monoclinic HfO2 in P21/c, Mg on Hf's site, net spin 0 μB at charge 0 and 1 μB at charge -1 by r²SCAN (remark: one charge is never the lowest (negative U)) -> configuration coordinate displacement ΔQ for the 0/-1 transition 5.75 amu^½ Å, maximum atomic displacement between charge states 0 and -1 0.83 Å
beta-silicon nitride, Pt(Si), spin-polarized, total moment 1 μB at charge state -1 and 0 μB at charge state -2 by HISS (remark: the spin is unsure) -> configuration coordinate displacement ΔQ for the -1/-2 transition 2.98 amu^½ Å, maximum atomic displacement between charge states -1 and -2 0.18 Å
diamond cubic silicon, Irᵢ, spin-polarized, total moment 0 μB at charge state +1 and 1 μB at charge state 0 by r²SCAN (remark: the spin is unsure) -> configuration coordinate displacement ΔQ for the +1/0 transition 1.93 amu^½ Å, maximum atomic displacement between charge states +1 and 0 0.11 Å